Simulation summary

Within DFT (r2SCAN), ZnO is found to have a highest longitudinal piezoelectric constant e of 1.29 C m⁻², a maximum longitudinal piezoelectric strain coefficient of 12.0 pC/N, a maximum shear piezoelectric coefficient d of 16.7 pC/N, an unsigned hydrostatic piezo coefficient dh of 0.1 pC/N, a maximum g33 over all directions of 110 mV m/N and a highest thickness coupling coefficient k_t² of 8.1 %. Within DFT (r2SCAN), La3WO6(BO3) [P63, No. 173] is found to have a highest longitudinal piezoelectric constant e of 2.78 C m⁻² and a maximum g33 over all directions of 79.9 mV m/N. wurtzite-derived Mg2PN3 was studied in DFT (r2SCAN), where its highest longitudinal piezoelectric constant e equals 2.60 C m⁻², its maximum longitudinal piezoelectric strain coefficient equals 20.0 pC/N, its maximum shear piezoelectric coefficient d equals 22.1 pC/N, its unsigned hydrostatic piezo coefficient dh equals 5.4 pC/N, its maximum g33 over all directions equals 113 mV m/N and its highest thickness coupling coefficient k_t² equals 22.0 %. Within DFT (r2SCAN), Cu3NbTe2S2 [Cmm2] is found to have a highest longitudinal piezoelectric constant e of 0.19 C m⁻², a maximum longitudinal piezoelectric strain coefficient of 3.9 pC/N, a maximum shear piezoelectric coefficient d of 7.5 pC/N, an unsigned hydrostatic piezo coefficient dh of 2.1 pC/N, a maximum g33 over all directions of 56.4 mV m/N and a highest thickness coupling coefficient k_t² of 0.8 %. Within r²SCAN+rVV10 and r²SCAN, Ba5In4Te4S7 [Imm2, No. 44] is found to have a highest longitudinal piezoelectric constant e of 0.20 C m⁻², a maximum longitudinal piezoelectric strain coefficient of 9.3 pC/N, a maximum shear piezoelectric coefficient d of 20.7 pC/N, an unsigned hydrostatic piezo coefficient dh of 0.8 pC/N, a maximum g33 over all directions of 90.2 mV m/N and a highest thickness coupling coefficient k_t² of 0.8 %. Mg2ZnSe2S [Cmc21] was studied in DFT (r2SCAN), where its highest longitudinal piezoelectric constant e equals 0.46 C m⁻², its maximum longitudinal piezoelectric strain coefficient equals 8.3 pC/N, its maximum shear piezoelectric coefficient d equals 10.8 pC/N, its unsigned hydrostatic piezo coefficient dh equals 0.6 pC/N, its maximum g33 over all directions equals 112 mV m/N and its highest thickness coupling coefficient k_t² equals 3.2 %. AgB4O6F [C2, No. 5] was studied in DFT (r2SCAN), where its highest longitudinal piezoelectric constant e equals 0.17 C m⁻², its maximum longitudinal piezoelectric strain coefficient equals 1.6 pC/N, its unsigned hydrostatic piezo coefficient dh equals 0.6 pC/N, its maximum g33 over all directions equals 34.8 mV m/N, its highest thickness coupling coefficient k_t² equals 0.4 % and its peak electromechanical coupling k² of the shear thickness mode equals 0.8 %. Within r²SCAN+rVV10 and r²SCAN, NbOBr3 [P-421m, No. 113] is found to have a highest longitudinal piezoelectric constant e of 0.01 C m⁻², a maximum longitudinal piezoelectric strain coefficient of 0.3 pC/N, a maximum shear piezoelectric coefficient d of 1.8 pC/N, an unsigned hydrostatic piezo coefficient dh of 0.0 pC/N, a maximum g33 over all directions of 4.6 mV m/N and a highest thickness coupling coefficient k_t² of 0.0 %.